First-principles data

With r2SCAN, we obtain for NbMnRu2 (Fm-3m) an electron occupation of the 4d subshell per niobium atom of 4.1, an occupied Nb 4d band centre relative to E_F of -3.05 eV, an electron occupation of the 3d subshell per manganese atom of 5.5, an occupied Mn 3d band centre relative to E_F of -2.82 eV, an electron occupation of the 4d subshell per ruthenium atom of 7.4 and an occupied Ru 4d band centre relative to E_F of -2.63 eV.